crystal & symmetry & theory & room-temperature resistivity [μΩ·cm] \\
\hline
Hf2O & P-31m & DFT (r2SCAN) & 35.2 \\